Computed values

HSE06 predicts that RuPdP [P4/nmm] (keeping the CoPdP lattice) has a calculated band gap of 0.0 eV.

HISS gives MgZr2Au3 [P4/mmm] a calculated band gap of 0.0 eV.

r2SCAN+D3(BJ)-ATM predicts that K3ScNb2O8 [P-3m1] (keeping the K3LuNb2O8 lattice) has a calculated band gap of 4.5 eV.

TASK predicts that MgCdSi2P4 [I-4] (-2.4% equibiaxial strain in (001)) has a calculated band gap of 2.5 eV.

MS0 predicts that Cs2LiAg3F6 [C2] (keeping the Cs2Na3LiF6 lattice) has a calculated band gap of 1.9 eV.

HSE06 predicts that TaNbW2C2 [Pm] has a calculated band gap of 0.0 eV.

r2SCAN predicts that Ca2BiI [R-3m] has a calculated band gap of 1.4 eV.

HSE06 gives NaTlS3 [Cm] a calculated band gap of 1.9 eV.

HSE06 gives zinc-blende InSb [F-43m] a calculated band gap of 0.3 eV. Experimentally, it has a band gap of 0.18 eV (sphalerite, at Γ).

HSE03 predicts that SrPbZn2O2S2 [P3m1] has a calculated band gap of 3.1 eV.

v2-sregTM gives Ta3WCN3 [Pm] a calculated band gap of 0.0 eV.

HSE06 gives Cd3MoN4 [Pmn2_1] a calculated band gap of 2.5 eV.

PBE0-1/3 gives CaGeF6 [Fm-3m] (keeping the CaTiF6 lattice) a calculated band gap of 10.3 eV.

WC gives Ti2Sn [I4/mmm] (shear strain of +3.6% between the [001] and [100] directions) a calculated band gap of 0.0 eV.

LDA predicts that Al5AsSb4 [R3m] (+3% uniaxial deformation along [1-100]) has a calculated band gap of 0.2 eV.

B1WC gives ScGaN2 [P4/nmm] (keeping the ScAlN2 lattice) a calculated band gap of 1.4 eV.

TASK predicts that CdZn3Se3Te [Cm] (+3% uniaxial deformation along [001]) has a calculated band gap of 1.6 eV.

TPSSh gives K5AuAs2 [R-3m] (on the lattice of K5AuP2) a calculated band gap of 1.7 eV.

HSE06 predicts that LiNi2AsP [Cmcm] has a calculated band gap of 0.0 eV.

HSE06 predicts that Y2Sc6N [Fm-3m] has a calculated band gap of 0.0 eV.

rVV10 gives MgBeGe2As4 [I-4] (keeping the MgBeSn2As4 lattice) a calculated band gap of 0.0 eV.

HSE03 gives Mg3ZnCd2Cl6 [C2/m] a calculated band gap of 0.4 eV.

vdW-DF-cx gives Sn4PbGeSi2 [I-4] a calculated band gap of 0.0 eV.

r2SCAN gives theta-Al2O3 (under uniaxial strain of +2.4% in the [100] direction, other dimensions fixed) a calculated band gap of 5.4 eV. Measurements on unstrained Al2O3 (θ, C2/m) find a band gap of 7.4 eV.

HSE06 gives AlCu [Cm] a calculated band gap of 0.0 eV. Experimentally, AlCu (C2/m) has a band gap of 0 eV (metallic, no gap).

HSE06 predicts that InPO4 [C2221] has a calculated band gap of 5.0 eV. Experiment gives InPO4 (orthorhombic, Cmcm) a band gap of 4.5 eV.

LDA predicts that Sc3ZrSn2 [P-4m2] has a calculated band gap of 0.0 eV.

HSE06 predicts that Sc2HfGa5 [I4mm] has a calculated band gap of 0.0 eV.

HSEsol gives RbHS [P2_1/m] (keeping the CsHS lattice) a calculated band gap of 3.9 eV.

HSE06 predicts that AlVO4 [Cmcm] (on the lattice of ScVO4) has a calculated band gap of 4.2 eV.

GW (G0W0 from PBE) gives Al3In2P4Sb [P1] a calculated band gap of 2.0 eV.

HSE06 gives TiGeSi2O8 [Immm] (-1.6% equibiaxial strain in (001)) a calculated band gap of 3.5 eV.